DFT results

| crystal | symmetry | system | theory | remark | result |
|---|---|---|---|---|---|
| Hf2ZrCN2 | P3m1 | +3% uniaxial strain along [11-20], other dimensions held | r²SCAN | without LO-TO splitting | highest phonon wavenumber at q = 0 (without LO–TO splitting) 597 cm⁻¹ |
| Al5P4As | R3m | on the lattice of Ga5P4As | PBEsol | - | theoretical lowest direct bandgap 2.194 eV |
| ordered Cs0.5Rb0.5HS | Pm | ε_biax = -0.75% in the (100) plane | TASK | - | theoretical band gap 5.52 eV |
| alpha-strontium metasilicate | - | +3.6% equibiaxial strain in (001), other strain components zero | PBEsol | - | theoretical band gap 4.38 eV |
| SrIn5 | P6/mmm | - | r²SCAN | - | formation energy per atom -0.30 eV atom⁻¹ |
| Al2CaP2 | R-3m | - | PBEsol | - | bulk modulus 71 GPa |
| HNaRb2Te | P4/mmm | - | PBEsol | without LO-TO splitting | highest phonon wavenumber at q = 0 (without LO–TO splitting) 734 cm⁻¹ |
| Cs2Mg2S4Sr | C2/m | - | TASK | - | theoretical lowest direct bandgap 4.889 eV |
| CuIn2LiTe4 | I-42m | - | HSE06 | - | V/N 31.6 Å3/atom |
| Rh4GaAlSn2 | Pmmm | - | HSE12s | - | D(E) averaged from about 0.2 eV below to about 0.2 eV above EF 0.263 states/eV per atom; arithmetic mean of the Voigt and Reuss shear moduli 66.59 GPa; modulus of elasticity (Hill average) 179.2 GPa; Poisson's ratio from the Hill-averaged bulk and shear moduli 0.345; vL (polycrystal) 5.215 km/s; transverse elastic wave velocity in the polycrystal 2.535 km/s |
| ordered In0.6Ga0.4P0.8Sb0.2 | Cm | - | HSE06 | - | a-axis lattice constant 13.72 Å; b lattice parameter 4.140 Å; lattice parameter c 10.15 Å; ρ 4.821 g/cm^3; average nearest-neighbor distance 2.453 Å; β (conventional cell) 119.4 degrees |
| BaCdO2 | R-3m | - | HSE06 | - | conduction-band effective mass 0.29 m_e |